Formula, Symmetry, Case, Method, Remark, Result
zinc-blende InP, F-43m, "Pt on In's site, net spin 3 μB at charge 0 and 2 μB at charge -1", HISS, the spin is unsure; this method missed its lab check, trap level Et − Ev (0/-) 0.95 eV; trap depth Ec − Et (0/-) 0.78 eV
CuBe, Pm-3m, "in shear on (110) along [1-11], other stresses relaxed", RPBE, the same calculation in r2SCAN missed its lab check, ideal shear strength (first maximum of the true stress) 5.06 GPa
a single Cu adatom at an A step (with a square microfacet) of Ag(111), -, -, RPBE, -, "step attachment energy at the ascending step edge, relative to the terrace (negative if bound to the step) -0.453 eV"
monoclinic HfO2, P21/c, "Ba on Hf's site, charge -1, spin 1/2, about C1 symmetry, nucleus: O with 3 Hf at 2.05 to 2.12 Å, 2.66 Å from the atom with the most spin", DD-PBE0 on HSE06 geometries, this charge is never the stable one, ¹⁷O isotropic hyperfine coupling constant -6.11 MHz; ¹⁷O anisotropic HFCC A_aniso (A∥ = A_iso + 2A_aniso) -4.24 MHz; ¹⁷O quadrupolar coupling constant CQ -0.70 MHz; atomic spin population (Voronoi partitioning) 0.024 electrons
(110) silicon with HfO₂ over an interlayer of SiO₂, -, Hf atom (bonded to 5 O at 2.02 to 2.11 Å; 3.3 Å from the defect's centre; 3.5 Å into the amorphous HfO2 from the SiO2/HfO2 interface nearest the channel's lower face) at interstitial H (charge +1; 5.2 Å into the amorphous HfO2 from the SiO2/HfO2 interface nearest the channel's lower face) in a stack, PBEsol ΔSCF on HSE06 geometries, atoms' shifts narrowly missed their lab check; one small model of the interface; includes a wider rearrangement of the stack; a final state kept from drawing electrons into an empty level; the frozen core made Hf's shifts 21% too large in test molecules, "Hf 4f binding energy shift relative to the average inside the defect-free amorphous HfO₂ 0.29 eV; Hf 4f core-level shift in the initial-state approximation, relative to the average for atoms inside the amorphous HfO₂ in the absence of the defect 0.30 eV; final-state shift ΔEFS(Hf 4f) vs. the mean line inside a-HfO₂ without the defect -0.01 eV"
amorphous oxide of In and Zn in the atomic ratio 1:2, -, "H atom (neighbours In at 1.84 Å (which has 5 O), In at 2.00 Å (4 O); nearest O at 2.65 and 2.71 Å) at an O vacancy holding two H (charge 0; as two H on metals; the missing O was bonded to 2 In and 2 Zn; nearest metals Zn at 1.9 Å, In at 2.4 Å, Zn at 2.6 Å, In at 2.8 Å and Zn at 3.0 Å)", DFT-r2SCAN, "such values missed their lab check, which had only other elements; a learned potential made the glass", quadrupolar coupling C_Q(²H) 0.063 MHz; asymmetry ηQ of the quadrupole coupling tensor 0.12
uncovered β-Mo₂N (001) surface, -, "ordered monolayer of the amine C18H39N (R-NH2 → RNH2*, R = octadecyl), packing density 5.54 molecules/nm², 1 per supercell", rev-vdW-DF2, "this kind of calculation missed its lab check; r2SCAN+rVV10's magnetism here may be an artefact; such changes were mostly too negative; its size may be too small, as electrons can leak through the layer", work function shift relative to the uncoated surface -2.52 eV
hydroxylated α-Al₂O₃(0001) (15.3 bridging OH/nm²), -, "band of the Al-O stretch of OH bonded to two Al and Ru (2 modes per cell) at the reacting site after the step O-H* + Ru(EtCp)2 → O-Ru(EtCp)* + EtCpH, 1.4 nm² supercell", DFT-PBEsol, "not checked against measurements; the product may have lower forms; less sure, as it couples to atoms that were held", absolute IR intensity A per cell (E-field perpendicular to the surface) 53 km/mol
homogeneous gas-phase protolytic reaction between Ga(CH₃O)F₂ and CH₃OH producing Ga(CH₃O)₂F and HF, -, -, collision-limit rate theory on PBE0-D3(BJ)//ωB97X-D3(BJ), "the same calculation in ωB97M-V missed its lab check on rates; no saddle was found, and the real rate may be far lower", log10 of the upper-bound bimolecular rate constant in cm³/(molecule·s) at 100 °C (high-pressure limit) -13.9; log10 of the upper-bound bimolecular rate constant in cm³/(molecule·s) at 200 °C (high-pressure limit) -13.2; log10 of the upper-bound bimolecular rate constant in cm³/(molecule·s) at 300 °C (high-pressure limit) -12.7; log10 of the upper-bound bimolecular rate constant in cm³/(molecule·s) at 400 °C (high-pressure limit) -12.4
an extra Ru atom in amorphous GeO2, -, "charge -1, Fermi level at mid-gap, mean over cells' lowest sites", DFT-r2SCAN, not checked against measurements; a learned potential made the glass, dissolution energy relative to bulk Ru 3.69 eV; solution energy (atomic Ru reference) -2.59 eV
reaction Rh(EtCp)(cod)* + O* → Rh(cyclo[C(CHCH3)CHCHCHCH])(cod)* + OH* on Rh(100), -, "cod: 1,5-cyclooctadiene", RPBE//rev-vdW-DF2, "an adsorbed state has a lower form, perhaps behind a barrier", reaction barrier referenced to the separately adsorbed reactants 0.87 eV
alpha-quartz silicon(IV) oxide, P3₂21, "Na–Sn defect pair (Naᵢ–Sn_Si), charge state 0, total spin 1/2, approximate point group C1", r2SCAN on HSE06 geometries, -, spin population summed over all Na atoms 0.00 electrons; spin population summed over all O atoms 0.50 electrons; spin population summed over all Si atoms 0.01 electrons; spin population summed over all Sn atoms 0.49 electrons
TiBr₄* → TiBr₃* + Br* on the Al-terminated Al₃Ti(110) surface with 7.1 CH₃/nm² preadsorbed, -, 1.4 nm² surface supercell, harmonic transition-state theory on RPBE//rev-vdW-DF2, "the layer has a lower arrangement that the search missed; the search may have missed a lower arrangement of the layer; the layer is metastable; getting through the layer probably has a higher barrier; may be too fast, as any rise to the separated fragments isn't counted", "log10 of the reactive sticking probability at 300 °C, assuming no blocking by the layer -38.0"
aqueous Si-Ge scission with F⁻ as the etching species (SiH₂(GeH₃)-GeH₃ cluster for SiGe), -, "cluster-continuum, 1 added explicit waters, etchant at 1 M, addition–elimination via an adduct", LC-ωPBE-D3(BJ)/SMD//B3LYP-D4, this method missed its lab check; with so few waters the barrier may be far off; ωB97M-V's barriers for Ge and SiGe are far above those from measured etch rates, activation free energy at 25 °C (largest rise from the reactants or any earlier minimum) 59.3 kJ mol⁻¹; common logarithm of the transition-state theory (TST) rate per bond per second in 1 molar etchant at 25 °C 2.4
wurtzite GaN, P63mc, "Li on Ga's site next to interstitial F, net spin 0 μB at charge +1 and 1 μB at charge 0", DFT-HSE06, "the same atoms are lower as another defect; the spin is unsure; may be a broken-symmetry spin state; the carrier changes its orbital on the way; from an extrapolated curve; such barriers missed their lab check, and real ones can be far lower", "classical hole trapping barrier from configuration-coordinate potential energy curves, defect charge 0 before capture 0.05 eV; Marcus hole-capture barrier, q = 0 0.04 eV"
the gas-phase protolysis TiF4 + CH3CH2OH → Ti(CH3CH2O)F3 + HF, -, -, ωB97M-V//ωB97X-D3(BJ), this method missed its lab check on activation energies; the saddle lies below the separated products, enthalpy of the singlet transition state relative to the separated reactants at 298 K 14.8 kJ mol⁻¹